Simulation summary

At the DFT (PBEsol) level, Y3Cu2Ag (P4/mmm, tetragonal) shows a volume per atom of 21.0 Å³ per atom.

At the DFT (PBEsol) level, V_Al^0 in Al2BiSbO8 (Cmmm, orthorhombic) (24-atom host supercell, chemical potentials taken from the elemental phases) shows an energy of formation of 13.07 eV.

At the r²SCAN+rVV10 level, Ta_Pt in CoPt3 (Pm-3m, cubic) (substituted fraction x = 1/24) (remark: doubtful) shows a total spin magnetic moment of the cell of 22.34 Bohr magnetons.

According to r2SCAN meta-GGA, Gd2AgZn(110) (P4/mmm, tetragonal) (d_slab = 10.1 Å) has a density of states N(E) averaged over approximately EF ± 0.2 eV of 0.914 states/eV per atom, a near-EF spin polarization of 24.38 % and a largest single-site spin moment (m_max) of 7.040 Bohr magnetons.

According to DFT (PBEsol), the (10-10) surface of Fe2PtNi (R-3m) (6.8 Å film) has a total magnetic moment per atom of 1.70 Bohr magnetons per atom.

At the r2SCAN meta-GGA level, YAu6Al (C2/m, monoclinic) shows an E_f of -0.46 eV/atom.

According to DFT (PBEsol), GaAl4InP3Sb3 (Pm) has an electron effective mass m* of 0.35 m_0.

At the DFT (PBEsol) level, Mg4IrRhGe2 (P-6m2, hexagonal) (remark: doubtful) shows a density of states N(E) averaged over approximately EF ± 0.4 eV of 0.280 states/eV per atom.

According to WC, the (101) surface of Ba2La4Sb3O2 (I4/mmm) (14.5 Å film) has a specific surface energy of 0.87 J m-2.

According to DFT-LDA, the (110) surface of USeTe (Pnma) (7.3 Å film) has a theoretical electronic band gap of 0.00 eV.

According to TM, a neutral Xe interstitial in CsTe2O6 (Fd-3m) (36-atom cell, from the pure elements) (remark: doubtful: it includes the strain energy of another functional's geometry) has an energy of formation of 4.11 eV.

At the r2SCAN meta-GGA level, BeSiP2 (I-42d) shows a theoretical widest band gap in the vicinity of the Fermi level of 1.459 eV and a theoretical energy gap between occupied and unoccupied states of 1.459 eV.